Simulation summary

hydroxylated α-Al2O3(0001), with 5.1 terminal OH and 5.1 bridging OH per nm², surface Al atom (bonded to 4 O, and to O of the adsorbate; 1.6 Å below the adsorbate-free surface's top heavy atom) beside intact adsorbed acetic acid, coverage 0.73 per nm² by HSE06 ΔSCF on r²SCAN+rVV10 geometries (remark: a bond of the surface opens) -> Al 2p3/2 BE shift from the substrate signal 0.76 eV
clean AlN(10-10) slab, surface Al atom (bonded to H and 3 N; 0.1 Å above the adsorbate-free surface's top heavy atom; one of 2 alike) beside reacted Si2H6 (split into H4Si2 (on N) and 2 × H (on Al)), at a coverage of 1.08/nm² by PBEsol ΔSCF on r²SCAN+rVV10 geometries (remark: its lab check passed, but had no case like this; other products may be lower) -> Al 2p3/2 BE shift from the substrate signal 0.33 eV